DFT results

Within PET-OMAD-S (machine-learned potential), zinc-blende ZnS [F-43m, cubic] (+2.4% (001) biaxial strain, out-of-plane dimension fixed) is found to have an energy relative to the unstrained cell of 10.85 meV/atom and a mean in-plane stress, positive in tension of 3.581 GPa.
Within DFT-PBEsol, Ge9Si7 [Pm] (-1.2% biaxial strain in the (100) plane) is found to have an energy relative to the unstrained cell of 3.650 meV/atom and a mean in-plane stress, positive in tension of -2.246 GPa.
Within CHGNet 0.3.0 (machine-learned potential), GaAl3O6 [R-3, rhombohedral] (uniaxially strained by -3% along [0001]) is found to have an energy relative to the unstrained cell of 7.366 meV/atom and a uniaxial stress, positive in tension of -7.952 GPa.
Ga3Al2As4Sb [R3m, rhombohedral] (+2.4% (0001) biaxial strain, out-of-plane dimension fixed) was studied in SevenNet-l3i5 (machine-learned potential), where its energy relative to the unstrained cell equals 11.81 meV/atom and its mean in-plane stress, positive in tension equals 2.980 GPa.
Within PET-OMat-S (machine-learned potential), Ti3Hf2C2N3 [I4/mmm, tetragonal] ((001) in-plane biaxial strain of +2.4%) is found to have an energy relative to the unstrained cell of 20.17 meV/atom and a mean in-plane stress, positive in tension of 11.66 GPa.
BaPbTi2O6 [Pmm2, orthorhombic] ((010) in-plane biaxial strain of +0.8%) was studied in DFT-PBEsol, where its energy relative to the unstrained cell equals 0.735 meV/atom and its mean in-plane stress, positive in tension equals 1.461 GPa.
Within DFT-PBEsol, MgZn7O8 [C2/m] (+1% biaxial strain in the (001) plane, other dimensions held) is found to have an energy relative to the unstrained cell of 2.179 meV/atom and a mean in-plane stress, positive in tension of 3.909 GPa.
Within PET-MAD-S 1.6 (machine-learned potential), calcite-type GaBO3 ((0001) in-plane biaxial strain of +2.4%) is found to have an energy relative to the unstrained cell of 15.10 meV/atom and a mean in-plane stress, positive in tension of 11.35 GPa.